Computed values

[r2SCAN+rVV10] Ag2CdSiTe3Se [#8]: density = 5.77 g/cm3, E_compound − E_competing phases = 41 meV atom⁻¹, E_coh = 3.07 eV per atom
[r²SCAN] Ta3InC2S2 [#166]: density = 9.91 g/cm3, E_compound − E_competing phases = 13 meV atom⁻¹, E_coh = 6.73 eV per atom, density of states at the Fermi level = 0.28 per eV per atom
[r²SCAN] RhIr3Si2 [#115]: density = 13.90 g/cm3, E_compound − E_competing phases = 40 meV atom⁻¹, E_coh = 6.61 eV per atom, density of states at the Fermi level = 0.78 per eV per atom
[r²SCAN] Y2Si3O9 [#193]: density = 3.62 g/cm3, E_compound − E_competing phases = 45 meV atom⁻¹, E_coh = 6.77 eV per atom
[r²SCAN] Fe3B2 [#127]: density = 7.12 g/cm3, E_compound − E_competing phases = -4 meV atom⁻¹, E_coh = 5.52 eV per atom, density of states at the Fermi level = 0.43 per eV per atom
[r²SCAN] VSbO5 [#19]: density = 3.91 g/cm3, E_compound − E_competing phases = -41 meV atom⁻¹, E_coh = 5.05 eV per atom
[r²SCAN] BaIrSn2Ge [#107]: density = 8.53 g/cm3, E_compound − E_competing phases = -5 meV atom⁻¹, E_coh = 4.49 eV per atom, density of states at the Fermi level = 0.40 per eV per atom
[r2SCAN+rVV10] CrV5F24 [#2]: density = 3.54 g/cm3